DFT results

exchange reaction SiHCl3(g) + AlI3(g) → SiCl3I(g) + AlHI2(g) | transition-state theory with Eckart tunneling on r2SCAN-D4//ωB97X-D3(BJ) (remark: not checked against measurements) | log10 of the rate constant in cm³ molecule⁻¹ s⁻¹ (100 °C, high-pressure limit): -27.4 | log10 of the rate constant in cm³ molecule⁻¹ s⁻¹ (200 °C, high-pressure limit): -24.8 | log10 of the rate constant in cm³ molecule⁻¹ s⁻¹ (300 °C, high-pressure limit): -23.2 | log10 of the rate constant in cm³ molecule⁻¹ s⁻¹ (400 °C, high-pressure limit): -22.0
gaseous InMeI2⁺, doublet, cation of: diiodo(methyl)indium | ωB97X-D3(BJ) | zero-point energy: 1.018 eV | highest harmonic wavenumber: 3208 cm-1
3C-SiC (F-43m) with N on 0.926% of the C sites (4.5×10²⁰ cm⁻³), periodic array of neutral dopants, at the undoped r2SCAN lattice, no spin-orbit coupling | TASK on r2SCAN geometries (remark: not checked against measurements) | Fermi level above the conduction band edge: 0.316 eV
the reaction Mo(CH3)I3* → MoI3* + CH3* on Mo(110) | optB88-vdW//rev-vdW-DF2 (remark: the same calculation in rev-vdW-DF2 missed its lab check; DFT didn't follow the whole path; the saddle is mainly another motion than the bond's breaking; further bonds break past the saddle) | activation barrier from the adsorbed reactant: 0.53 eV
gaseous BHMe2⁺, doublet, cation of: dimethylborane | ωB97X-D3(BJ) | B-H distance (center to ligand): 1.242 Å | shortest B-C distance (center to ligand): 1.500 Å | longest B-C distance (center to ligand): 1.645 Å | C-B-C angle: 137 degrees | smallest C-B-H angle: 88 degrees | largest C-B-H angle: 135 degrees
model 2 of the SiO2/Si(001) interface, O atom (bonded to 2 Si at 1.61 to 1.62 Å with an angle of 170°; 2.3 Å from the defect's centre; 2.1 Å into the amorphous SiO2 from the interface) at an O vacancy (charge 0; 0.2 Å into the amorphous SiO2 from the interface) in a stack | PBEsol ΔSCF on HSE06 geometries (remark: atoms' shifts narrowly missed their lab check; one small model of the interface) | core-level O 1s binding-energy shift (relative to the same atom without the defect): -0.26 eV | initial-state part of the O 1s shift (relative to the same atom without the defect): 0.14 eV | final-state (screening) part of the O 1s shift (relative to the same atom without the defect): -0.40 eV
amorphous In-Ga-Zn-O (In:Ga:Zn = 1:1:4), In atom (bonded to 5 O; 3.40 Å from the defect) at an O vacancy holding two H (charge +2; as one H on metal and a hydroxyl; the missing O was bonded to 2 Ga and 1 Zn; nearest metals Ga at 1.8 Å, Zn at 1.9 Å, Ga at 2.0 Å, Ga at 3.2 Å and Ga at 3.4 Å) | r²SCAN (remark: not checked against measurements; a learned potential made the glass; without the cell's charged background, about 0.2 eV higher per unit of positive charge; with the core hole its sign may differ) | initial-state In 1s binding-energy shift (relative to its element's mean in the defect-free film): 0.34 eV | initial-state In 1s binding-energy shift (relative to the same atom without the defect): 0.20 eV
the gas-phase dissociative ionization e⁻ + CH2NHMe → CH3NHCH⁺ + H + 2 e⁻, parent molecule: methylaminomethyl radical | PBE0-D3(BJ)//ωB97X-D3(BJ) (remark: not checked against measurements) | thermochemical threshold energy at 0 K: 10.81 eV
gas-phase dissociative ionization e⁻ + FeCp(SiH3)(CO) → Fe(SiH3)(CO) + Cp⁺ + 2 e⁻ | r2SCAN-D4//ωB97X-D3(BJ) (remark: not checked against measurements) | thermochemical threshold energy at 0 K: 11.67 eV
gas-phase reaction HfMe(OMe)3 → HfMe(OMe)2 + OMe | ωB97M-V//PBE0-D3(BJ) (remark: not checked against measurements) | bond dissociation enthalpy at 298 K: 508.4 kJ/mol | Gibbs energy of reaction at 298 K and 1 bar: 454 kJ/mol | Gibbs energy of reaction at 500 K and 1 bar: 414 kJ/mol | Gibbs energy of reaction at 700 K and 1 bar: 374 kJ/mol
interstitial H near the interface of amorphous Hf0.5Zr0.5O2 on amorphous SiO2, 4.5 Å into the amorphous Hf0.5Zr0.5O2 from interface 1, bonded to 1 O at charge +2, bonded to 1 Hf + 1 Zr at charge -2 | HSE06 (remark: one site in one model; its depth differs with its charge) | net spin moment (charge state -1): 0.00 μB | length of the H atom's shortest bond, to Zr (charge state -1): 1.972 Å | intrinsic atomic orbital (IAO) charge of the H atom (charge state -1): -0.26 e
zinc blende Ga0.75Sc0.25N with Y on 8.33% of the cation sites, stress-free, one quasi-random Ga32Sc12Y4N48 cell | r2SCAN+rVV10 | effective coordination number of Ga: 4.0 | mean bond length of Ga: 1.967 Å | effective coordination number of Sc: 4.0 | mean bond length of Sc: 2.075 Å | effective coordination number of Y: 4.0 | mean bond length of Y: 2.208 Å
oxygen interstitial in a-InGaZnO4, at a site where it rests at charge 0 as a peroxide ion, with O bonded to Ga at 1.95 Å, Ga at 2.16 Å, and O bonded to Zn at 1.99 Å, Ga at 2.03 Å | DD-PBE0 (remark: a learned potential made the glass; not checked against measurements, and a related check on crystals missed; a single hole may be bound too weakly; one site in one model; includes a lasting rearrangement of the glass) | effective correlation energy U: -1.47 eV
2H-molybdenum diselenide, substitutional Br impurity at the Se site | HSE06 (remark: this method missed its lab check on levels) | emission width at 300 K (hole capture at charge 0): 0.21 eV
H3PO4-induced Si–N bond rupture in SiH(NH2)2–NHSiH3 (a model compound for polysilazane or hydrogen-rich nitride) in aqueous media, 3 further explicit waters, etchant at 1 mol/L, associative path | ωB97M-V/C-PCM//B3LYP-D4 (remark: this method missed its lab check) | Gibbs energy of the third intermediate relative to the separated reactants (adduct, 25 °C): -39.7 kJ/mol | Gibbs energy of the fourth intermediate relative to the separated reactants (adduct, 25 °C): -75.1 kJ/mol | Gibbs energy of the fifth transition state relative to the separated reactants (Si-N breaks, 25 °C): -45.1 kJ/mol | Gibbs energy of the product complex relative to the separated reactants (25 °C): -87.2 kJ/mol
polar o-phase of ZrO2 (Pca2_1) with Sn substituting 3.12% of the cations and 3.12% of the O sites left vacant without charge compensation, stress-free, one quasi-random Zr31SnO62 cell | HSE06 (remark: not checked against measurements) | calculated band gap (counting any defect levels): 2.42 eV
pair of bare W(110) and, as its reference, amorphous SiO2 with 4.1 OH/nm², initial uptake of dichlorobis(cyclopentadienyl)hafnium after the inhibitor aniline (100 Pa; a full layer wherever it stays), precursor at 10 Pa | transition-state theory on rev-vdW-DF2//r2SCAN+rVV10 (no better than guessing on published processes) (remark: this method missed its lab check on sticking probabilities; first steps on ideal surfaces, not a film's selectivity; one patch of a glass that a learned potential made; the reference surface relaxed to a lower form; the slab has a lower form; this approach missed its lab check on selectivity; uptake on SiO2 may be too low; uptake on W(110) may be too high) | log10 of the uptake rate on W(110) over that on SiO2 (150 °C): 2.6 | log10 of the uptake rate on W(110) over that on SiO2 (250 °C): 2.4 | log10 of the uptake rate on W(110) over that on SiO2 (350 °C): 2.2
atomic Ti adsorbed on Si/Ti-terminated Ti5Si3(0001) | rev-vdW-DF2 | net Bader charge on the adsorbate: 0.87 e | work function change on adsorption (one adsorbate per 1.44 nm²): -0.37 eV | highest harmonic wavenumber of the adsorbate: 228 cm-1
amorphous In2O3 (a-In2O3), O atom (bonded to 3 In; 3.86 Å from the defect) at an O vacancy holding one H (charge -1; as H on metal; the missing O was bonded to 3 In; nearest metals In at 1.4 Å, In at 1.9 Å, In at 2.3 Å, In at 3.1 Å and In at 3.8 Å) | LAK on r2SCAN geometries (remark: such values missed their lab check; a learned potential made the glass; metals trap two of the electrons, and in HSE06 such forms are almost never as stable as charge +1) | quadrupole coupling C_Q of ¹⁷O: 3.62 MHz
Lu4Rh7Ge6 (Im-3m), r2SCAN structure | HSE06 + Boltzmann transport with a constant relaxation time (remark: the same calculation in r2SCAN missed its lab check on Hall coefficients for a constant mean free path; the mean Hall coefficient's sign depends on the scattering that is assumed) | ordinary weak-field Hall coefficient at 295 K (negative if electron-like): -0.631 ×10⁻¹⁰ m³/C
BN (boron nitride) (#216), (111) intrinsic stacking fault, under 2% compressive biaxial strain in the plane, repeated every 48 Å | TASK on r2SCAN geometries (remark: not checked against measurements; a shift away from the gap comes only from the repetition) | calculated band gap narrowing: -0.006 eV | valence band edge relative to the perfect crystal's: 0.035 eV | conduction band edge relative to the perfect crystal's: 0.041 eV
HfN (hafnium nitride) (#225), vacancy-mediated Ru diffusion, on Hf's site, paired with a vacancy of Hf | optB86b-vdW on r2SCAN geometries (remark: not checked against measurements) | solute-vacancy binding energy (positive if they attract): -0.01 eV
transition state of the gas-phase oxidative addition Ru(chd)(CO)2 + HCl → RuH(chd)Cl(CO)2, singlet path, step 2 of 2; chd: 1,3-cyclohexadiene | ωB97X-D3(BJ) | Cl-H distance (bond that the reaction breaks): 1.64 Å | Cl-H Mayer bond order (bond that the reaction breaks): 0.38 | Ru-Cl distance (bond that the reaction forms): 2.49 Å | Ru-Cl Mayer bond order (bond that the reaction forms): 0.59 | Ru-H distance (bond that the reaction forms): 1.65 Å | Ru-H Mayer bond order (bond that the reaction forms): 0.50
gaseous SbH2Et, name: ethyldihydridoantimony | r2SCAN-D4//ωB97X-D3(BJ) (remark: not checked against measurements) | vertical ionization energy: 8.86 eV | adiabatic ionization energy: 8.44 eV
gaseous SiF3(OH) | PBE0-D3(BJ) | Si-F distance (centre to ligand): 1.572 Å | Si-O distance (centre to ligand): 1.604 Å | intrinsic atomic orbital charge on the central Si: 2.08 e | Bader charge on the central Si: 3.33 e
polar orthorhombic (Pca21) ZrO2 with Y on 3.12% of the cation sites and F on 1.56% of the anion sites, stress-free, one quasi-random Zr31YO63F cell, lowest unconstrained path found for polarization reversal in 32 formula units | HSE06 on r2SCAN+rVV10 geometries | calculated band gap (at the transition state): 5.80 eV
yttrium-doped ZrO2 in the polar Pca2_1 phase, Y on 6.25% of cation sites with compensating V_O on 1.56% of O sites, (111) film at -3% biaxial strain, one quasi-random Zr30Y2O63 cell, uniform polarization reversal with the polar and spacer layers swapping roles | r²SCAN (remark: not checked against measurements) | switching barrier: 26.5 meV per formula unit | energy of the reversed state relative to the start, with the dopants left in place: 20.9 meV per formula unit | spontaneous polarization (half the charge switched along c): 50.6 μC/cm²
amorphous Ga-Zn-O with Ga:Zn = 2:1, H atom (of a hydroxyl; nearest O at 1.010 and 1.61 Å; its O has Ga at 2.10 Å (which has 5 O), Ga at 2.10 Å (3 O), Ga at 2.13 Å (5 O)) at interstitial H (charge -1; as a hydroxyl; nearest metals Ga at 2.4 Å, Ga at 2.4 Å, Ga at 2.5 Å, Ga at 2.5 Å and Ga at 2.6 Å) | r²SCAN (remark: such values missed their lab check, which had only other elements; a learned potential made the glass; metals trap two of the electrons, and in HSE06 such forms are almost never as stable as charge +1) | quadrupole coupling C_Q of ²H: 0.168 MHz | field-gradient asymmetry η: 0.06
product complex of the gas-phase abstraction MoH2Cp2 + O → MoHCp2 + OH, triplet | PW6B95-D3(BJ)//ωB97X-D3(BJ) (remark: not checked against measurements) | enthalpy at 298 K relative to the separated reactants: -348.4 kJ/mol
the gas-phase reaction Mo(CF3)F5 → MoF5 + CF3 | a collision-limit estimate on ωB97M(2)//PBE0-D3(BJ) (remark: not checked against measurements) | log10 of an upper bound on the high-pressure rate constant in s⁻¹ (200 °C): 10.2 | log10 of an upper bound on the high-pressure rate constant in s⁻¹ (300 °C): 11.8 | log10 of an upper bound on the high-pressure rate constant in s⁻¹ (400 °C): 13.0
gas-phase reaction Si(CH3)3(OCH3) + SiH3NHSiH3 → Si(CH3)3(N(SiH3)2) + CH3OH, second reactant: a molecular model of an imide bridge; surface modeled: silicon nitride | PW6B95-D3(BJ)//ωB97X-D3(BJ) (remark: not checked against measurements) | activation enthalpy at 298 K (from separated reactants, singlet path): 153.4 kJ/mol
barium-doped Hf0.5Zr0.5O2 in the polar Pca2_1 phase, Ba on 6.25% of cation sites with compensating V_O on 3.12% of O sites, (001) film at +2% biaxial strain, one quasi-random Hf15Zr15Ba2O62 cell | r2SCAN+rVV10 | effective coordination number of Ba: 6.9 | mean bond length of Ba: 2.629 Å | effective coordination number of Hf: 6.4 | mean bond length of Hf: 2.136 Å | effective coordination number of Zr: 6.2 | mean bond length of Zr: 2.145 Å